First-principles data

## L12 Fe3Pt, at 12 GPa
MACE-MPA-0 (machine-learned potential) results
minimum optical phonon frequency ω_min at the Γ point (imaginary modes negative): 145.8 1/cm

## monoclinic AlCd3GaO8Sn (#8)
DFT (PBE) results
lattice parameter a: 18.34 Å
length of lattice vector b: 3.370 Å
c lattice constant: 5.964 Å
calculated density: 6.181 g cm⁻³
mean nearest-neighbour (NN) spacing: 2.024 Å
β angle of the conventional unit cell: 97.16 deg